Simulation summary

* O vacancy near the o-Hf0.5Zr0.5O2(100)/a-Al2O3 interface, 3.3 Å into orthorhombic Hf0.5Zr0.5O2 from interface 1, site bonded to 1 Hf + 2 Zr: HISS (remark: one site in one model; shallow levels aren't counted) lowest-energy charge state with the Fermi level at the valence-band maximum of orthorhombic Hf0.5Zr0.5O2 2 e, preferred charge state with E_F at the bottom of the conduction band of orthorhombic Hf0.5Zr0.5O2 -2 e
* V_O–H complex near the o-Hf0.5Zr0.5O2(100)/a-SiO2 interface, d = 5.9 Å from interface 1, in the o-Hf0.5Zr0.5O2 region: HSE06 (remark: one site in one model; shallow levels aren't counted; the passivant doesn't stay bonded at the defect; a nearby site is lower; a lower state of another sort isn't counted; its depth differs with its charge) lowest-energy charge state with the Fermi level at the valence-band maximum of orthorhombic Hf0.5Zr0.5O2 3 e, preferred charge state with E_F at the bottom of the conduction band of orthorhombic Hf0.5Zr0.5O2 -1 e